Computed values

| crystal | space group | system | theory | remark | surface energy per unit area [J m-2] |
|---|---|---|---|---|---|
| orthorhombic HfMnN2(100) surface | Pna2_1 | - | r2SCAN | - | 1.77 |
| PtScO2 | R-3m | (01-12) surface | r2SCAN | - | 0.87 |
| cubic Ni2Y2O7(331) surface | Fd-3m | no spin | r2SCAN+U | may be polar | 1.56 |
| orthorhombic In4RuSr(102) surface | Pmma | - | r2SCAN | - | 0.87 |
| monoclinic HgRb2H4(100) surface | P2_1/m | - | r2SCAN | - | 0.16 |
| rhombohedral ZnMgSi2O6(10-14) surface | R3 | - | r2SCAN | - | 1.09 |
| tetragonal BiLa2(110) surface | I4/mmm | - | r2SCAN+rVV10 | - | 0.93 |
| monoclinic ZrHf5N5(201) surface | C2/m | - | r2SCAN | - | 2.04 |
| TiNb2B4 | Immm | (121) surface | r2SCAN | - | 3.14 |
| hexagonal Ga2PdLa6(11-20) surface | P-62m | - | r2SCAN | - | 0.89 |
| monoclinic YC7(001) surface | C2/m | - | r2SCAN+D4 | - | 0.23 |
| monoclinic Al3YTe6(110) surface | P2/m | - | r2SCAN+rVV10 | may be polar | 0.39 |
| tetragonal ZnCu2Se2(111) surface | P-4m2 | - | r2SCAN | - | 0.21 |
| orthorhombic SnLa2S5(221) surface | Pbam | - | r2SCAN+rVV10 | - | 0.76 |
| monoclinic Si2O3S2(001) surface | C2/c | - | r2SCAN | may be polar | 0.71 |
| monoclinic Sn3Al2Ir3Os3Ta5Li2(110) surface | C2 | - | r2SCAN | may be polar | 2.13 |